{"formula": "HfSnO₄", "sg": "P2/m", "case": "(50-1) slab", "xc": "r2SCAN meta-GGA", "specific surface energy [J/m2]": 1.26}
{"formula": "CuBS₂", "sg": "Pna2₁", "case": "(010) slab, alt. termination", "xc": "r2SCAN+rVV10", "specific surface energy [J/m2]": 0.54}
{"formula": "Ag₅Hg₂In₅(SO₄)₁₂", "sg": "P2/m", "case": "(011) slab", "xc": "r2SCAN meta-GGA", "remark": "perhaps lowered by a distortion", "specific surface energy [J/m2]": 0.51}
{"formula": "Sr₂RuTaO₆", "sg": "P2₁/c", "case": "(112) slab", "xc": "r2SCAN meta-GGA", "specific surface energy [J/m2]": 1.43}
{"formula": "B2 ZrCo", "sg": "Pm-3m", "case": "(110) surface", "xc": "r2SCAN meta-GGA", "specific surface energy [J/m2]": 2.00}
{"formula": "GeSi4H2", "sg": "Cmcm", "case": "(100) surface", "xc": "r2SCAN+D4", "specific surface energy [J/m2]": 0.09}
{"formula": "W₃₅C₃₇", "sg": "Amm2", "case": "(001) slab", "xc": "r2SCAN meta-GGA", "specific surface energy [J/m2]": 3.40}
{"formula": "CuTaN₂", "sg": "Pna2₁", "case": "(210) slab", "xc": "r2SCAN meta-GGA", "specific surface energy [J/m2]": 1.27}